{"formula": "P at the Σ13 (320)[001] symmetric tilt grain boundary in fcc Cu", "case": "one solute atom per 0.69 nm²", "xc": "r²SCAN", "remark": "this method missed its lab check", "minimum segregation energy over all sites, relative to a substitutional site in bulk Cu (negative if bound) [eV]": -0.80}